DFT results

Task: estimate the r2SCAN result for LiNbRhAl [F-43m] (remark: doubtful: the gap is so narrow that the bands may be inverted).
Answer: electron band mass 0.24 m_0

Q: What does HLE16 give for orthorhombic GeS (remark: doubtful)?
A: The electron band mass is 0.41 m_0.

Q: What does LDA give for Rb2CdGeO4 [I-4]?
A: The electron band mass is 0.35 m_0.

Task: estimate the r²SCAN+rVV10 result for monoclinic CaCl<sub>4</sub>Ge [C2/m, monoclinic] (on the lattice of CaSnCl4) (remark: doubtful).
Answer: electron band mass 0.83 m_0

Q: What does PBEsol give for tetragonal Cl<sub>2</sub>Mn [P4/nbm, tetragonal]?
A: The electron band mass is 1.17 m_0.

Task: estimate the LDA result for monoclinic CaCl<sub>4</sub>Sn [C2/m, monoclinic].
Answer: electron band mass 0.83 m_0

Q: What does HSE06 give for tetragonal MoN<sub>4</sub>Na<sub>2</sub>Si [I-4, tetragonal] (on the lattice of Na2GeMoN4)?
A: The electron band mass is 1.69 m_0.

Q: What does TASK give for triclinic Ag<sub>2</sub>AlGaTe<sub>6</sub>Zn<sub>2</sub> [P1, triclinic]?
A: The electron band mass is 0.17 m_0.

Task: estimate the PBEsol result for triclinic AlO<sub>4</sub>Ta [P1, triclinic] (on the lattice of GaTaO4) (remark: doubtful).
Answer: electron band mass 1.60 m_0

Q: What does HSE06 give for orthorhombic AgBaCuSe<sub>2</sub> [Cmme, orthorhombic] (remark: doubtful)?
A: The electron band mass is 0.46 m_0.

Task: estimate the MVS result for cubic O<sub>6</sub>Pb<sub>2</sub>ScTa.
Answer: electron band mass 0.28 m_0

Q: What does PBEsol give for GaAsS4 [I-4]?
A: The electron band mass is 0.69 m_0.